Calculations on the reaction H2 → H* + H* (dissociative adsorption) on adsorbate-free β-Ga₂O₃(010) (1.37 nm² slab cell) with ωB97M-V//r2SCAN+rVV10 (remark: not checked against measurements; a product with both H on O may be much lower) yield an E_rxn (product vs. separated reactants) of -1.11 eV.